Computed values

Zr(NEtMe)4 adsorbed on bare Pt(111), molecularly adsorbed at 0.60 per nm²
functional: r2SCAN+rVV10
length of the shortest adsorbate-to-surface Zr-Pt bond: 2.81 Å
length of the shortest adsorbate-to-surface N-Pt bond: 2.08 Å
largest change in Zr-N bond length on adsorption: 0.335 Å
largest change in C-N bond length on adsorption: 0.034 Å
largest change in C-H bond length on adsorption: 0.015 Å